indium zinc oxide (amorphous, 1 In per 1 Zn), O atom (bonded to 3 In and 1 Zn; 3.64 Å from the defect) at an O vacancy with one H 2.3 Å away (charge -1; as H on metal; the missing O was bonded to 1 In and 3 Zn; the metals nearest to the vacant site are In at 1.9 Å, Zn at 2.0 Å, Zn at 2.2 Å, Zn at 2.2 Å and In at 3.0 Å) | LAK on r2SCAN geometries (remark: such values missed their lab check; a learned potential made the glass; it may ionize in a larger cell; metals trap two of the electrons, and in HSE06 such forms are almost never as stable as charge +1) | electric quadrupole coupling constant C_Q of the O-17 nucleus 2.24 MHz